Calculated properties

γ-trisilicon tetranitride
functional: LDA
relative energy vs. the P31c polymorph: 66.77 meV atom⁻¹